formula	space group	functional	remark	result	measured
SrCaCoN₂	C2/m	Boltzmann equation in r2SCAN	without scattering by spins	lattice thermal conductivity anisotropy κ_max/κ_min at 300 K (r2SCAN) 1.9; lowest directional κ_L at 300 K (r2SCAN) 4.44 W/mK; orientation-averaged phonon thermal conductivity at 300 K from r²SCAN Boltzmann transport calculations 6.72 W/mK	-
monoclinic Cu₂GeS₃	Cc	Boltzmann equation in r2SCAN	-	lattice thermal conductivity anisotropy κ_max/κ_min at 300 K (r2SCAN) 1.1; lowest directional κ_L at 300 K (r2SCAN) 5.69 W/mK; r2SCAN average phonon linewidth-to-frequency ratio at 300 K 3.5 %; orientation-averaged phonon thermal conductivity at 300 K from r²SCAN Boltzmann transport calculations 6.01 W/mK	thermal conductivity = 1.2 W/(m K) (polycrystal, 298 K)